Simulation summary

Calculations on K2OsAs2 (Ibam) with r2SCAN yield an energy of formation of -0.34 eV per atom.
With r2SCAN, we obtain for SrEuNb2O6 (Cmmm) an energy of formation of -3.07 eV per atom.
With PBE, we obtain for EuCoGe3 (I4mm) an energy of formation of -0.51 eV per atom.
With r2SCAN, we obtain for CaY2O4 (Cmcm) an energy of formation of -3.61 eV per atom.
With r2SCAN, we obtain for Sr6CuS3 (R3m) (nonmagnetic calculation) an energy of formation of -1.47 eV per atom.
Calculations on Rb3ScCl6 (Fm-3m) with r2SCAN+rVV10 yield an energy of formation of -2.38 eV per atom.
With PBE, we obtain for NaCl-type NpSb an energy of formation of -0.23 eV per atom.
Calculations on baddeleyite-type TiO2 (P2_1/c) with PBE yield an energy of formation of -2.98 eV per atom. Experimentally, TiO2 (phase not stated) has a formation enthalpy of -226 kcal/mol (298 K).
Calculations on V2Co3RhGa2 (P4_2/mcm) with PBE yield an energy of formation of -0.34 eV per atom.
Calculations on CaNiIn2 (Cmcm) with r2SCAN yield an energy of formation of -0.44 eV per atom.
Calculations on Mn2Ir3(CN)7 (Cm) with r2SCAN yield an energy of formation of 0.16 eV per atom.
With PBEsol, we obtain for Ba3As2 (I-42d) an energy of formation of -1.11 eV per atom.